WN (space group No. 221), point defect Cr_W; DFT (r2SCAN); Cr Bader charge: 1.23 e; μ(Cr): 1.87 Bohr magnetons; Ω_rel: -3.2 Å3; minimum Cr-N distance: 2.03 Å
NiSi2 (space group No. 225), point defect Cr_Si; DFT (r2SCAN); Cr Bader charge: 0.80 e; μ(Cr): 3.28 Bohr magnetons; Ω_rel: -0.7 Å3; minimum Cr-Ni distance: 2.48 Å; minimum Cr-Si distance: 2.63 Å